crystal & space group & case & method & remark & result \\
\hline
free-standing monolayer h-BN with a four-atom hole (one N and its three neighbours) whose 6 rim atoms each carry one H & - & supercell containing 74 atoms, periodic in-plane & HSE06+rVV10 on r2SCAN+rVV10 geometries & - & highest occupied level relative to vacuum -6.55 eV; lowest unoccupied level relative to vacuum -1.15 eV \\
a-In-Ga-O (cation ratio In:Ga = 3:1) & - & O atom (bonded to 2 In and 1 Ga at 1.92 to 2.24 Å), sample 3, generated by quenching, no defect introduced & DFT-r2SCAN & such values missed their lab check; a learned potential made the glass & ¹⁷O C_Q 2.78 MHz; electric field gradient asymmetry parameter 0.80 \\
zinc-blende AlP & F-43m & interstitial Ta & r2SCAN with HSE06 band edges & a lower state may be missing; spin-orbit coupling matters here, and is left out; less sure for a partly filled d or f shell; a charge may not be stable; an unsure finite-size correction & E(2+/3+) - E_VBM 0.03 eV; E_CBM - E(2+/3+) 2.25 eV \\
dissociation step *RhCl(PF3)2 → *RhCl(PF3) + *PF3 on H/Rh(111) with 5.1 H atoms per nm² already on the surface & - & surface cell area 1.57 nm² & harmonic transition-state theory on optB88-vdW//rev-vdW-DF2 & the same calculation in rev-vdW-DF2 missed its lab check on clean surfaces' barriers; may be too fast, as any rise to the separated fragments isn't counted & log10(reaction probability per collision from the gas) at 300 °C, site blocking by the layer ignored 0.0 \\
rutile TiO2 with 1 Gd for Ti and 1 F for O in 8 formula units & - & lowest arrangement found, stress-free, space group P1, the ideal rutile cell's axes a ≤ b, single domain at 0 K and fixed strain & r2SCAN+rVV10 with PBEsol's Born charges and ε∞ & this method missed its lab check; the cell is polar, so this may be a frozen ferroelectric's response; undoped rutile TiO2 comes out much too soft & relative permittivity εr in the c direction from the D–E chord between ±1 MV/cm 65.4; field-induced polarization at 1 MV/cm along c (stiffer field polarity) 5.50 μC/cm²; stored energy per unit volume at 1 MV/cm applied along c in the stiffer sense 2.70 J/cm³; ΔPc at 1 MV/cm (E ∥ c, softer sense) 5.91 μC/cm²; volumetric energy density stored on charging to 1 MV/cm along c with the softer bias polarity 2.99 J/cm³ \\
amorphous Al2O3 surface bearing 7.2 OH groups per nm² & - & reaction [C2H3O2]* + Ru(tmm)(CO)3 → [C2H3O2]Ru(tmm)(CO)2* + CO (Ru(tmm)(CO)3 = tricarbonyl(trimethylenemethane)ruthenium) at a full inhibitor layer of acetic acid (bound by AcOH + OH* → C2H3O2* + H2O; 5.4 per nm²), 1.11 nm² supercell & r2SCAN+rVV10 & not checked against measurements; an unconfirmed saddle; one patch of a glass that a learned potential made; the reference layer relaxed to a lower form; the slab has a lower form & transition-state level, with the zero of energy at the separated reactants 1.22 eV; Ea from the adsorbed state 1.77 eV \\
amorphous InGaZnO4 of low density (5.24 g/cm³) & - & H atom (neighbours Ga at 1.58 Å (which has 3 O), Zn at 2.07 Å (3 O); nearest O at 2.84 and 2.85 Å) at an O vacancy holding one H (charge -1; as H on metal; the missing O was bonded to 2 Ga and 1 Zn; nearest metals Ga at 1.8 Å, Zn at 2.0 Å, Ga at 2.8 Å, Zn at 3.1 Å and Zn at 3.6 Å) & HSE06 on r2SCAN geometries & such values missed their lab check, which had only other elements; a learned potential made the glass; it may ionize in a larger cell; metals trap two of the electrons, and in HSE06 such forms are almost never as stable as charge +1 & ²H quadrupole coupling constant C_Q 0.073 MHz; electric field gradient asymmetry parameter 0.17 \\
the aqueous cleavage of the Ta-O bond of TaO(OH)2-OTaO(OH)2 (a cluster model of Ta2O5) by NH2OH (by its O) & - & 3 further explicit waters, etchant at 1 mol/L, a path on which the metal first binds the new group & ωB97M-V/C-PCM//B3LYP-D4 & this method missed its lab check; the metal has fewer neighbors than in many solids, so may react far more easily than its film; the metal may hold too few waters; ωB97M-V's barriers on metals are below measured ones; forms with a further bridge, which can be much lower, were left out & Gibbs energy of activation at 25 °C taken as the largest increase from the reactants or any preceding minimum 76.9 kJ mol⁻¹; log10 of the per-bond transition state theory rate in s⁻¹ at 25 °C in 1 M etchant -0.7 \\
dehydrated a-SiO2 (strained, exposed Si sites, 1.4 free OH nm⁻²) & - & C atom (bonded to H and 2 O) of intact adsorbed HCOOH, at a coverage of 0.69/nm² & r2SCAN on r2SCAN+rVV10 geometries & one small patch, and a learned potential made the glass; the surface is metastable, as it has a lower form; at best metastable, as a reacted form is lower & net Bader charge of the carbon atom in the ground state 1.60 e \\
ruthenium (Ru) & P63/mmc & interstitial Ru atom at a basal edge dislocation with b = 1/3⟨11-20⟩, 1/3⟨11-20⟩(0001) slip system, line direction ξ = ⟨1-100⟩, 1 defect per 9.3 Å of line length & r2SCAN on PBEsol geometries & this method missed its lab check in other metals; may not be converged with the cell's size & binding energy to the dislocation (positive = attractive) 7.96 eV \\
RhAl & Pm-3m & free-standing 1.05 nm thick (110) film, 5 atomic layers, with 8 H atoms/nm² adsorbed in an ordered layer on the top face & PBEsol on rescaled r2SCAN geometries & not checked against measurements & adsorption energy per H atom relative to ½ H2 (negative = bound, no ZPE) -0.61 eV \\
aqueous [Co(CN)(H2O)5]⁺ & - & octahedral, quartet, ligand bound by 1 C; ligand, in any protonation state: cyanide & B3LYP-D4/C-PCM with 12 explicit outer waters & - & mean cobalt–ligand carbon bond length 2.094 angstrom; mean Co–O(H2O) bond length 2.168 angstrom; hydrogen-bond number NHB (donor: solute, acceptor: outer waters) 10; number of hydrogen bonds donated to the solute by outer-shell water molecules 6 \\
an isolated pair of neutral H and Ge atoms & - & lowest electronic state found, relative to the separate atoms & scalar-relativistic MP2 & not checked against measurements & two-body interaction energy at 1.2 Å separation -0.889 eV; two-body interaction energy at 1.3 Å separation -1.881 eV \\
a-In-Zn-O (cation ratio In:Zn = 1:2) & - & O atom (bonded to 4 In; 2.64 Å from the defect) at an O vacancy (charge 0; the missing O was bonded to 2 In and 2 Zn; nearest metals In at 1.5 Å, Zn at 1.9 Å, In at 2.6 Å, Zn at 3.0 Å and Zn at 3.0 Å) & DFT-r2SCAN & such values missed their lab check; a learned potential made the glass & ¹⁷O C_Q 3.28 MHz; electric field gradient asymmetry parameter 0.22 \\
Zn-Ti co-doped wurtzite AlN with 12.5% Zn and 12.5% Ti on the cation sites & - & relaxed lattice parameters and positions (zero stress), one Al36Zn6Ti6N48 SQS, no configurational averaging & DFT-HSE06 & this method missed its lab check & theoretical band gap (counting any defect levels) 2.49 eV \\
niobium nitride (NbN) & P-6m2 & Al diffusion via vacancies, N-site substitutional–vacancy pair, vacancy also on the N site & DFT-r2SCAN & not checked against measurements & Eb(solute–vacancy), with Eb > 0 for attraction 0.53 eV \\
transition state in the aqueous cleavage of the Ga-O bond of Ga(OH)2(H2O)-OGa(OH)2(H2O) (a cluster model of Ga2O3) by OH⁻ & - & 3 further explicit waters, etchant at 1 mol/L, hydrolysis; at this point: Ga-O breaks & ωB97M-V/SMD//B3LYP-D4 & - & Wiberg bond index of the Ga–O bond to the leaving group 0.14; intrinsic atomic orbital partial charge on the central gallium atom 1.33 e; IAO partial charge of the leaving oxygen atom -0.87 e \\
reaction Si2H6* → 2 SiH3* on Si-terminated C54-TiSi2(111) precovered with 4.4 CH3CH(CH3)O per nm² & - & surface cell area 1.36 nm² & harmonic transition-state theory on rev-vdW-DF2 & this method missed its lab check on clean surfaces' barriers; the surface itself rearranges; the layer rearranges into a lower form than its reference; an adsorbed state may be short-lived; the layer has a lower arrangement that the search missed; counts from the reactant's rearranged layer; the top may be too high, as its layer is in a higher form than the reactant's; the search may have missed a lower arrangement of the layer; only an estimate, as no saddle converged & log10 kf(200 °C) in s⁻¹ -3.9; log10 kf(300 °C) in s⁻¹ -1.6; log10 kf(400 °C) in s⁻¹ -0.1 \\
marcasite-type cobalt diarsenide & - & r²SCAN geometry, c < a < b setting & PBEsol + Boltzmann transport with a constant mean free path & the same calculation in r2SCAN missed its lab check; so anisotropic that a polycrystal's value can lie far from the mean & 1/(e·abs(mean RH)) at 295 K 82.8 ×10²² cm⁻³; μ_Hall/ℓ (T = 295 K, MFP ℓ in nm) 0.0336 cm² V⁻¹ s⁻¹ \\
hexagonal zirconium monophosphide & P63/mmc & geometry optimized at the r²SCAN level & LAK + Boltzmann transport with a constant relaxation time & the same calculation in r2SCAN missed its lab check on Hall coefficients for a constant mean free path & ordinary low-field Hall coefficient RH for B ∥ a at 295 K (negative for electrons) -16.3 ×10⁻¹⁰ m³/C; weak-field ordinary Hall constant at 295 K for a c-axis field (positive if hole-like) -4.73 ×10⁻¹⁰ m³/C; direction-averaged initial slope dρ_H/dB of the ordinary Hall resistivity at 295 K (negative if electron-like) -12.4 ×10⁻¹⁰ m³/C \\
pentatitanium trisilicide (Ti5Si3) & P63/mcm & interstitial W (W_i) diffusion & DFT-r2SCAN & not checked against measurements & migration energy along [001] 0.90 eV; Em (3D) 2.90 eV; dissolution energy of W at the rate-limiting saddle point (reference: bulk tungsten) 4.05 eV; ΔE (true interstitial − most stable form, on a host atom's site) 0.31 eV; direct interstitial hopping barrier (no intermediate substitutional configuration) 0.59 eV \\
2-atom Cu cluster on TiN(111) capped by 1 ML NH occupying the N sites of the following layer & - & no reaction with the surface & r2SCAN+rVV10 & this method missed its lab check; an idealized termination & energy of the heaped or upright form less the flat-lying form 0.04 eV \\
amorphous HfO2 bearing 6.7 OH groups per square nanometer & - & S atom (bonded to 2 H, and to Hf of the surface) of intact adsorbed H2S, at a coverage of 0.84/nm² & r2SCAN ΔSCF on r2SCAN+rVV10 geometries & its lab check passed, but had no case like this; one small patch, and a learned potential made the glass & S 2p3/2 XPS binding energy referred to the vacuum level of the surface before adsorption and calibrated to a single measured peak 168.80 eV \\
elementary step MoOF3* + * → MoOF2* + F* on Mo(110) & - & - & r2SCAN+rVV10//rev-vdW-DF2 & this method puts whole depositions too far uphill & reaction energy with each species adsorbed separately -0.23 eV \\
H-covered Si(110) & - & gain peak (mostly the Si-H stretch of SiH bonded to Ge and two Si) in the infrared difference spectrum (after less before, reacting groups only, field normal to the surface, 20 cm-1 line width) of the step H* + H* → H2(g) (at two bonded surface atoms (Si-H and Ge-H)), 1.3 nm² cell & r2SCAN+rVV10 & the product may have lower forms & ν̃_harm 2129 cm^-1 \\
single gas-phase pair of neutral Cu and Cd atoms & - & lowest electronic state obtained, classical binary collision, repulsive part of the potential only, energy in the centre-of-mass frame & scalar-relativistic Hartree-Fock & not checked against measurements & cross section for momentum transfer at an energy of 100 eV 4.41 Å²; cross section for momentum transfer at an energy of 300 eV 2.75 Å²; cross section for momentum transfer at an energy of 1000 eV 1.47 Å²; cross section for momentum transfer at an energy of 3000 eV 0.796 Å² \\
bare Co(0001) slab & - & surface Co atom (bonded to 9 Co, and to C and O of the adsorbate; 0.1 Å above the adsorbate-free surface's top heavy atom) beside intact adsorbed MeCHO, at a coverage of 1.19/nm² & r2SCAN ΔSCF on r2SCAN+rVV10 geometries & its calibration, in a metal, may not carry over; about the mean of a spin-split line & Co 2p3/2 core-level binding energy (CLBE, Fermi-level reference, aligned to one measured peak) 778.42 eV \\
cleavage by HF in water of the Si–N bond of a corner SiF-NH unit in the silicon nitride cage cluster Si4(NH)6 with its remaining corners capped by H & - & associative attack at 1 molar etchant, with 3 more water molecules included explicitly & ωB97M-V/SMD//B3LYP-D4 & this method missed its lab check; ωB97M-V's Si-N barriers are far below those from measured etch rates & gas-phase electronic term ΔE‡_gas of the Gibbs energy of activation at 25 °C -14.8 kJ mol⁻¹; continuum solvation contribution to the Gibbs energy of activation at 25 °C -10.0 kJ mol⁻¹; zero-point component ΔE_ZPE of the Gibbs activation energy at 25 °C 9.1 kJ mol⁻¹; ΔH‡_thermal (25 °C, excl. ZPE) 3.7 kJ mol⁻¹; -TΔS term in the Gibbs free energy barrier at 25 °C 43.8 kJ mol⁻¹ \\
As in place of one Al atom 1.1 Å below the Al-terminated Al3Ti(110) surface & - & - & rev-vdW-DF2 & this method missed its lab check on pure metals & substitution energy of As for Al (As referenced to gas-phase AsH3 minus 3/2 H2, Al to solid Al) -1.32 eV; E_segr from a like site at 4.0 Å depth to this site (negative if exothermic) -0.10 eV \\
Si segregant at the N-terminated Rh(111)/WC-type TaN(0001) coincidence interface & - & 1.00 nm² of interface per solute atom, surface cell ratio 16:13, relative rotation 13.9°, residual TaN strain 1.5% / 1.5% & RPBE & not checked against measurements; an idealized interface, with no sites tried inside the TaN & ΔE_seg for the most stable segregation site, bulk Rh substitutional reference (negative = attractive) -0.30 eV \\
single gas-phase pair of neutral Rb and Mo atoms & - & lowest electronic state found, relative to the separated-atom limit & scalar-relativistic PBE0 & not checked against measurements & two-body interaction energy at 0.8 Å separation 481.2 eV; two-body interaction energy at 0.9 Å separation 308.9 eV; two-body interaction energy at 1 Å separation 199.5 eV; two-body interaction energy at 1.1 Å separation 130.2 eV; two-body interaction energy at 1.2 Å separation 86.14 eV; two-body interaction energy at 1.3 Å separation 57.28 eV \\
missing oxygen atom in amorphous In-Zn oxide with an In-to-Zn atomic ratio of 1:3 & - & O–(1 In, 3 Zn) sites, mean value & DFT-r2SCAN & a learned potential made the glass; not checked against measurements & energy offset from the mean O site, q = +2 -0.03 eV \\